First-principles data

SevenNet-l3i5 (machine-learned potential) gives Co4Hf2SiGe3 [Amm2] a volume of 14.3 Å³/atom.

PET-MAD-S 1.6 (machine-learned potential) predicts that Mg3Al [Fmmm] has a volume of 20.6 Å³/atom.

r2SCAN predicts that Cr3Co [Pm-3n] has a volume of 11.1 Å³/atom.

r2SCAN predicts that BaRu2O8 [C2/m] has a volume of 16.4 Å³/atom.